Computed values

r2SCAN meta-GGA gives a (331)-oriented cubic BP surface (remark: may be polar) a surface energy per unit area of 2.42 J m⁻².
r2SCAN meta-GGA gives the (112) surface of Sr2CuTeO6 (I4/m) a surface energy per unit area of 1.11 J m⁻².
r2SCAN+rVV10 gives the (102) surface of Sr2In2SnS7 (P21/m) a surface energy per unit area of 0.70 J m⁻².
r2SCAN meta-GGA predicts that a (11-21)-oriented MgAuGa surface (P-62m, No. 189) has a surface energy per unit area of 0.85 J m⁻².